DFT results

Hf0.5Zr0.5O2 (polar orthorhombic, Pca2_1) co-doped with Al on 6.25% and Ti on 3.12% of cation sites, with charge-compensating vacancies on 1.56% of the O sublattice, no applied stress, one quasirandom Zr15Hf14Al2TiO63 supercell, single-domain homogeneous reversal, Pbcm-mediated, O crossing from one side of the cation planes to the other | r²SCAN+rVV10 | average volume per cation in the transition-state structure 32.31 Å³ | computed E_g (at the transition state) 3.43 eV
magnesium and zirconium co-doped AlN, hexagonal BN-like polymorph with planarity enforced, 16.7% and 16.7% of cation sites respectively, epitaxially strained to the (0001) plane of the wurtzite phase at -2% biaxial strain, single Al32Mg8Zr8N48 SQS | r²SCAN+rVV10 | unit-cell volume per cation site 20.40 Å³ | c/a axial ratio 1.468 | σ_∥ (mean in-plane stress, tensile positive) -37.5 GPa
zinc blende ZnO with Sn on 4.17% of the cation sites and compensating vacancies on 4.17% of the cation sites, stress-free, one quasi-random Zn44Sn2O48 cell | r²SCAN+rVV10 | unit-cell volume per cation site 23.57 Å³
polar orthorhombic (Pca21) ZrO2 with uncompensated vacancies on 1.56% of the O sites, (111) film at 0% biaxial strain, Zr32O63 cell, uniform polarization reversal with the polar and spacer layers swapping roles | r²SCAN+rVV10 | average volume per cation in the transition-state structure 33.91 Å³ | computed E_g (at the transition state) 1.60 eV
barium-doped Hf0.5Zr0.5O2 in the polar Pca2_1 phase, Ba on 3.12% of cation sites with compensating V_O on 1.56% of O sites, (001) film biaxially strained by -1%, one Zr16Hf15BaO63 SQS, P reversal in 32 f.u., lowest path found, path unconstrained | r²SCAN+rVV10 | average volume per cation in the transition-state structure 33.42 Å³ | computed E_g (at the transition state) 4.37 eV
wurtzite GaN co-doped with Li (12.5% of cation sites) and Ta (12.5% of cation sites), fully relaxed, one Ga36Li6Ta6N48 SQS, lowest unconstrained polarization switching pathway found for 48 f.u. | r²SCAN+rVV10 | average volume per cation in the transition-state structure 23.68 Å³ | c/a ratio at the transition state 1.579 | computed E_g (at the transition state) 0.79 eV
charge-compensated Y-doped HfO2, space group Pbcn (No. 60), 6.25% cation-site doping, 1.56% of O sites vacant, ε_xx = ε_yy = -2% referred to the polar phase's (001) plane, this phase's own lowest-energy orientation, one SQS realization, Hf30Y2O63 | r²SCAN+rVV10 | unit-cell volume per cation site 36.01 Å³ | σ_∥ (mean in-plane stress, tensile positive) -3.2 GPa
polar orthorhombic (Pca21) Hf0.5Zr0.5O2 with Ge on 3.12% of the cation sites and Ce on 3.12% of the cation sites, stress-free, one quasi-random Hf15Zr15GeCeO64 cell, uniform polarization reversal through the tetragonal structure | r²SCAN+rVV10 | average volume per cation in the transition-state structure 33.82 Å³ | computed E_g (at the transition state) 2.52 eV
HfO2:(Ca,Ta) in the polar Pca2₁ phase, on 6.25% and 12.5% of cation sites respectively, no applied stress, one quasirandom Hf26Ta4Ca2O64 supercell, single-domain homogeneous reversal, Pbcm-mediated, O crossing from one side of the cation planes to the other | r²SCAN+rVV10 | average volume per cation in the transition-state structure 32.52 Å³ | computed E_g (at the transition state) 3.66 eV
layered hexagonal (held flat) GaN with Sb on 16.7% of the cation sites, stress-free, one quasi-random Ga40Sb8N48 cell | r²SCAN+rVV10 | unit-cell volume per cation site 25.26 Å³ | c/a axial ratio 1.648
wurtzite ZnO with Si on 2.08% of the cation sites and compensating vacancies on 2.08% of the cation sites, stress-free, one quasi-random Zn46SiO48 cell, lowest unconstrained path found for polarization reversal in 48 formula units | r²SCAN+rVV10 | average volume per cation in the transition-state structure 23.78 Å³ | c/a ratio at the transition state 1.602 | computed E_g (at the transition state) 1.22 eV
(Sc, Mo):HfO2, antipolar orthorhombic Pbca, Sc/(all cations) = 12.5%, Mo/(all cations) = 6.25%, stress-free, Hf26Sc4Mo2O64 SQS supercell, one configuration | r²SCAN+rVV10 | unit-cell volume per cation site 32.65 Å³
(Mg, W):HfO2, antipolar orthorhombic Pbca, Mg/(all cations) = 3.12%, W/(all cations) = 3.12%, stress-free, Hf30MgWO64 SQS supercell, one configuration | r²SCAN+rVV10 | unit-cell volume per cation site 32.72 Å³
polar orthorhombic (Pca21) ZrO2 with Al on 6.25% of the cation sites and compensating vacancies on 1.56% of the O sites, with the dopants filling adjacent cation planes in turn, normal to the polar phase's b axis, stress-free, Zr30Al2O63 cell, lowest unconstrained path found for polarization reversal in 32 formula units | r²SCAN+rVV10 | average volume per cation in the transition-state structure 33.78 Å³ | computed E_g (at the transition state) 4.35 eV
indium-doped ZrO2 in the polar Pca2_1 phase, In on 6.25% of cation sites with compensating V_O on 1.56% of O sites, uniform cation-plane-crossing switching path through Pbcm (oxygen crosses), (111) film, ε_biax = +2%, one quasirandom Zr30In2O63 cell | r²SCAN+rVV10 | average volume per cation in the transition-state structure 34.39 Å³ | computed E_g (at the transition state) 3.79 eV
ZnO:Cd (25 cat%), layered hexagonal structure with the layers fixed flat, epitaxially strained to the (0001) plane of the wurtzite phase at 0% biaxial strain, single Zn36Cd12O48 SQS | r²SCAN+rVV10 | unit-cell volume per cation site 22.81 Å³ | c/a axial ratio 1.440 | σ_∥ (mean in-plane stress, tensile positive) -13.1 GPa
Ti-doped antipolar orthorhombic Pbca ZrO2 with 12.5% of the cation sites occupied by Ti, ε_xx = ε_yy = -2% referred to the polar phase's (111) plane, this phase's own lowest-energy orientation, one SQS realization, Zr28Ti4O64 | r²SCAN+rVV10 | unit-cell volume per cation site 32.31 Å³ | σ_∥ (mean in-plane stress, tensile positive) -6.7 GPa
layered hexagonal (held flat) AlN with C on 4.17% of the anion sites and O on 4.17% of the anion sites, Al48C2N44O2 supercell, cell shape and volume relaxed to zero stress | r²SCAN+rVV10 | unit-cell volume per cation site 19.51 Å³ | c/a axial ratio 1.263
wurtzite AlN co-doped with Zn (16.7% of cation sites) and Ti (16.7% of cation sites), (0001) film with ε_xx = ε_yy = +2% in the film plane, one Al32Zn8Ti8N48 SQS supercell, all dipoles reversed together via the layered hexagonal structure | r²SCAN+rVV10 | average volume per cation in the transition-state structure 19.85 Å³ | c/a ratio at the transition state 1.365 | computed E_g (at the transition state) 0.38 eV
Pca2₁ Hf0.5Zr0.5O2, (011) film biaxially strained by 0%, one Hf16Zr16O64 SQS, P reversal in 32 f.u., lowest path found, path unconstrained | r²SCAN+rVV10 | average volume per cation in the transition-state structure 33.36 Å³ | computed E_g (at the transition state) 4.62 eV
tetragonal (P42/nmc) Hf0.5Zr0.5O2 with Ho on 18.8% of the cation sites and compensating vacancies on 4.69% of the O sites, stress-free, one quasi-random Hf13Zr13Ho6O61 cell | r²SCAN+rVV10 (remark: the tetragonal cell is distorted, and is tetragonal only on average; nearer to cubic than to tetragonal) | unit-cell volume per cation site 33.79 Å³
Pca2₁ Hf0.5Zr0.5O2 with 12.5% Ti on the cation sites, uniform cation-plane-crossing switching path through Pbcm (oxygen crosses), (001) film, ε_biax = +2%, one quasirandom Hf14Zr14Ti4O64 cell | r²SCAN+rVV10 | average volume per cation in the transition-state structure 32.88 Å³ | computed E_g (at the transition state) 3.09 eV
wurtzite GaN co-doped with Zn (16.7% of cation sites) and Ti (16.7% of cation sites), (0001) film with ε_xx = ε_yy = 0% in the film plane, one Ga32Zn8Ti8N48 SQS supercell, all dipoles reversed together via the layered hexagonal structure | r²SCAN+rVV10 | average volume per cation in the transition-state structure 21.91 Å³ | c/a ratio at the transition state 1.531 | computed E_g (at the transition state) 1.42 eV
Na/Y co-doped rocksalt ZnO with 25% Na and 25% Y on the cation sites, stress-free, Zn24Na12Y12O48 SQS supercell, one configuration | r²SCAN+rVV10 | unit-cell volume per cation site 23.17 Å³